Computed values

compound  space group  system  observed  theory  remark  result
cesium tin germanide (Cs4SnGe8)  I4mm, no. 107  -  -  r2SCAN  -  magnetic moment 0.0 Bohr magnetons per atom
BeO  F-43m  -  BeO (P63mc): cohesive energy = 1170 kJ/mol (enthalpy of atomization); BeO (wurtzite, P63mc): density = 3.01 g/cm³ (X-ray density)  r2SCAN  -  volumetric mass density 3.04 g/cm³; ΔE vs. competing phases 7 meV atom⁻¹; energy of cohesion 6.29 eV/atom
gallium aluminum oxide (Ga3AlO3)  P63/mmc, no. 194  -  -  r2SCAN  -  formation energy per atom -1.7 eV/atom
Fe9Sn intermetallic  P-1, no. 2  -  -  r2SCAN  -  largest atomic magnetic moment 2.84 μ_B; saturation magnetic polarisation J_s 2.18 T; magnitude of the spin polarisation P at the Fermi energy 37 %; energy gain of the FM state over the most stable alternative spin configuration 21 meV per magnetic atom
Al2 Cs2 Lu1 Na1 O46 Si14 V8  P2, no. 3  -  -  r2SCAN+U+rVV10  -  computed band gap 0.7 eV
Sr6CoRh3 intermetallic  P63/mcm, no. 193  -  -  r2SCAN  -  average volume per atom 36 Å^3/atom
Ta2RuSi  P42/n  (100) surface  -  r2SCAN  -  surface formation energy 2.3 J/m²
Ca3 O12 Se3  P1, no. 1  -  Ca3 O12 Se3 (tetragonal, I41/a): density = 3.93 g/cm³  r2SCAN  -  volumetric mass density 3.25 g/cm³; energy of cohesion 4.22 eV/atom
ReFe4 intermetallic  Fmmm, no. 69  -  -  r2SCAN  -  largest atomic magnetic moment 2.85 μ_B; saturation magnetic polarisation J_s 0.00 T; magnitude of the spin polarisation P at the Fermi energy 0.00 %; energy gain of the FM state over the most stable alternative spin configuration -6 meV per magnetic atom
rhodium vanadium sulfide (RhVS4)  P2/m, no. 10  -  -  r2SCAN+rVV10  the magnetic order is undecided  largest atomic magnetic moment 1.25 μ_B; saturation magnetic polarisation J_s 0.12 T; magnitude of the spin polarisation P at the Fermi energy 77 %; energy gain of the FM state over the most stable alternative spin configuration 0.0 meV per magnetic atom
MnAu2Sn3 intermetallic  R-3c, no. 167  -  -  r2SCAN  -  average volume per atom 22 Å^3/atom
iron rhodium oxide (FeRhO3)  P63/mmc, no. 194  -  -  r2SCAN+U  -  largest atomic magnetic moment 3.73 μ_B; saturation magnetic polarisation J_s 0.00 T; energy gain of the FM state over the most stable alternative spin configuration -264 meV per magnetic atom
ruthenium iridium oxide (Ru2IrO6)  P42/mnm, no. 136  -  -  r2SCAN  -  average volume per atom 11 Å^3/atom
cesium indium oxide (CsInO2)  Pbca, no. 61  -  -  HSE06  -  computed minimum vertical gap between the valence and conduction bands 3.45 eV
Cd1 Ge1 Mn1 O4  Imma, no. 74  -  -  r2SCAN+U+rVV10  -  shear elastic modulus 57 GPa; modulus of elasticity 152 GPa
zirconium tantalum niobium nitride (Zr4TaNbN6)  P-6m2, no. 187  -  -  r2SCAN  -  shear elastic modulus 175 GPa; modulus of elasticity 435 GPa